Calculated properties

crystal	system	method	remark	result
hydroxylated (0001) surface of wurtzite ZnO with 5.6 nm⁻² bridging OH, after Cl-for-OH exchange of 3.7 nm⁻²	simulation cell with a 1.08 nm² cross-section parallel to the surface	r2SCAN+rVV10	from a provisional projection; the polar slab has an unscreened field	mean ICOHP per Cl-Zn bond, added Cl with 2 Zn neighbors -1.37 eV; average Cl–Zn ICOBI of added Cl atoms coordinated to 2 Zn 0.22
initially clean a-InGaZnO₄ after O → 2 Cl exchange at 0.9 O sites per nm²	simulation cell with a 1.16 nm² cross-section parallel to the surface	r2SCAN+rVV10	from a provisional projection; one patch of a glass that a learned potential made	mean ICOHP per Cl-Zn bond, added Cl with 3 Zn neighbors -1.28 eV; average Cl–Zn ICOBI of added Cl atoms coordinated to 3 Zn 0.18